{"compound": "I4/mmm MoSi2(001) on Im-3m Mo(100)", "method": "r2SCAN+rVV10", "work of interfacial separation [J/m²]": 5.67, "closest atomic contact across the interface [Å]": 2.66, "contact potential difference Φ(MoSi₂) − Φ(Mo) [eV]": 0.69}
{"compound": "corundum-type Al₂O₃(112̄0) covered by Ga(010)", "method": "r2SCAN+rVV10", "remark": "this method failed a lab check: a work of adhesion's change between two substrates", "work of separation (WoS) [J/m²]": 0.96, "work of adhesion (capped at twice the metal surface energy) [J/m²]": 0.96, "equilibrium contact angle [degrees]": 106, "measured": "Ga on Al2O3: work of adhesion 0.345 J/m² (liquid metal, at metal's melting point)"}
{"compound": "Pm-3m FeRh(110) on F-43m BAs(110)", "method": "r2SCAN+rVV10", "remark": "this method failed a lab check: work of separation", "work of interfacial separation [J/m²]": 2.52}
{"compound": "tetragonal TaAs(101) grown on cubic LaPd₃(110)", "method": "r2SCAN+rVV10", "work of interfacial separation [J/m²]": 3.06, "closest atomic contact across the interface [Å]": 2.46, "contact potential difference Φ(TaAs) − Φ(LaPd₃) [eV]": 0.43}